First-principles data

According to HSE06, a (110)-cut slab of CuAu5Sn4 (about 12 Å thick) has a calculated bandgap energy of 0.00 eV.

At the r2SCAN+D3(BJ) level, NbPt5Pd2 (I4/mmm, tetragonal) shows a density of electronic states g(E) within roughly 0.4 eV on either side of the Fermi level of 0.808 states/eV per atom.

At the PET-MAD-S 1.6 (machine-learned potential) level, a (0 1 0)-oriented BeHgS2 surface (Pmn2_1, orthorhombic) (7.6 Å film) shows a surface formation energy of 0.33 J m⁻².

At the HISS level, S-site Cl (site 4 of 4) in TaW3S8 (Imm2, orthorhombic) (1 in 16) shows a density of electronic states g(E) within roughly 0.4 eV on either side of the Fermi level of 0.122 states/eV per atom.

At the r2SCAN+rVV10 level, In-site Sn in inverse perovskite Ti3InN (1 in 8) (remark: doubtful: the moment doesn't fit the electron count, so bands are partly filled on this k-mesh) shows a total magnetic moment per cell of 1.797 Bohr magnetons and a maximum atom-resolved spin moment of 0.474 Bohr magnetons.

At the r2SCAN level, ScCu5Ga6Si (P1) (far pair) (remark: doubtful: the reference from which the result counts may be unsound) shows an E_int of the pair (< 0 for attraction) of -0.038 eV.

According to r2SCAN, the (110) surface of RbHgF2Br (P21/m) (7.8 Å film) has a mean nearest-neighbour (NN) spacing of 2.346 Å, a height difference between the highest and lowest nuclei in the film of 5.900 Å and a shortest interatomic distance d_min of 2.115 Å.

According to optPBE-vdW, a (0 1 0)-oriented MgCu2SiSe3Te surface (Cm, monoclinic) (16.3 Å film) has a calculated bandgap energy of 1.33 eV.